Al11PtY (C2/m) was studied in r²SCAN, where its electric field gradient (EFG) Vzz at platinum nuclei equals 4.40 ×10²¹ V/m² and its η of the EFG at Pt equals 0.81.
The 197Au Mössbauer resonance in AuCuNiZn (Pmmm) was studied in r²SCAN, where its Mössbauer quadrupole splitting of gold equals 1.65 mm/s, its electric field gradient (EFG) Vzz at gold nuclei equals 14.4 ×10²¹ V/m² and its η of the EFG at Au equals 0.71.
Within r²SCAN, Ca5InPt2 (I4/mcm) is found to have an electric field gradient (EFG) Vzz at platinum nuclei of -18.2 ×10²¹ V/m² and a η of the EFG at Pt of 0.11.
Within r2SCAN+U, GeO4V (I-4) (temperature: 300 K) is found to have a cutoff frequency for 50% of the phonon heat transport of 61 cm^-1 and a cutoff frequency for 90% of the phonon heat transport of 183 cm^-1.
Within r²SCAN, the ErPt3/ZnO(000-1) interface is found to have an interface energy E_int of -0.49 J/m².
Within r2SCAN with HSE06's shift, amorphous In19Te81 is found to have a calculated Tauc bandgap Eg of 0.841 eV and a n(1550 nm) of 4.035.
Within r²SCAN, IrMn2Ru (P4/mmm) is found to have an energy above the convex hull of 12 meV per atom.
Within r²SCAN, ILa6O12 (R-3) is found to have a magnetic moment per atom of 0.00 μ_B/atom.
Within r2SCAN with spin–orbit coupling, CoRuS4 (P2_1/c) is found to have a magnetic anisotropy energy density of 0.28 MJ/m³ and a magnetocrystalline energy of 0.16 meV per magnetic atom.
a Pd2Si(10-10) contact to Ba2ZnAs2(010) was studied in r2SCAN+rVV10 with HSE06 band edges (remark: this method failed a lab check: a barrier's change between two metals on one substrate), where its electron injection barrier equals 0.57 eV and its hole injection barrier equals 0.55 eV.
Within r2SCAN with spin–orbit coupling, Cr3O8 (C2/m) is found to have a magnetic anisotropy energy density of 0.058 MJ/m³ and a magnetocrystalline energy of 0.050 meV per magnetic atom.
Within r2SCAN+U+rVV10, Rb2HgMnBr6 (C2/m) is found to have an electric field gradient (EFG) Vzz at mercury nuclei of 13.3 ×10²¹ V/m² and a η of the EFG at Hg of 0.20.
Hole transport in KLiO (Cmce) was studied in HSE06 with spin–orbit coupling, where its peak τ-scaled power factor σS²/τ at room temperature equals 32 ×10¹⁰ W/(m K² s), its peak τ-scaled power factor σS²/τ at 600 K equals 47 ×10¹⁰ W/(m K² s) and its peak τ-scaled power factor σS²/τ at 900 K equals 49 ×10¹⁰ W/(m K² s).
Within r2SCAN+rVV10 and r2SCAN, bismuth telluride iodide (BiTeI) (P3m1) is found to have a m* (hole polaron) of 1.2 m0.
amorphous S0.6Sb0.22Se0.18 was studied in r2SCAN with HSE06's shift, where its calculated Tauc bandgap Eg equals 1.871 eV and its n(1550 nm) equals 2.493.
TiGe2(010) deposited on SiO2(101) [I-42d] was studied in r2SCAN+rVV10 (remark: this method failed a lab check: work of separation), where its ideal work of separation (W_sep) equals 0.92 J/m².
Within HSE06 with spin–orbit coupling, hole transport in AgAs2In3S2 (P-4m2) is found to have an absolute Seebeck coefficient S(T = 600 K) at doping level N = 1e+18 cm⁻³ of 603 μV K⁻¹, an absolute Seebeck coefficient S(T = 600 K) at doping level N = 1e+19 cm⁻³ of 410 μV K⁻¹, an absolute Seebeck coefficient S(T = 600 K) at doping level N = 1e+20 cm⁻³ of 228 μV K⁻¹ and an absolute Seebeck coefficient S(T = 600 K) at doping level N = 1e+21 cm⁻³ of 91 μV K⁻¹.
Sb_Sn in Al2Ca2O9Sn2 (Pbcn) (Δμ at the growth limit of lowest defect ΔHf) was studied in r2SCAN with HSE06 band edges, where its E_form (EF at midgap) equals -0.58 eV.
Cs2I4Ni (P4/mmm) was studied in r2SCAN+U+rVV10 shifted to the HSE06 gap, where its ordinary refractive index at 589 nm equals 2.01 and its RI at 589 nm (along c) equals 1.74.
Within r2SCAN with spin–orbit coupling, Fe3Ni (P4/mmm) is found to have a magnetic anisotropy energy density of -0.46 MJ/m³ and a magnetocrystalline energy of -0.033 meV per magnetic atom.
AgMg3Pt (Cmcm) was studied in r²SCAN, where its electric field gradient (EFG) Vzz at platinum nuclei equals -3.53 ×10²¹ V/m² and its η of the EFG at Pt equals 0.18.
Electron carriers in N5NaTa3 (Cmcm) was studied in HSE06 with spin–orbit coupling, where its absolute Seebeck coefficient S(T = 600 K) at doping level N = 1e+20 cm⁻³ equals 8 μV K⁻¹.
Within GW (G0W0@HSE06), CdCu2GeTe4 (I-42m) is found to have a calculated VBM–CBM gap of 0.92 eV.
At2Br4Cs2Nb (I4/mmm) was studied in r2SCAN+rVV10, where its magnetic moment on the niobium atom equals 0.70 μ_B.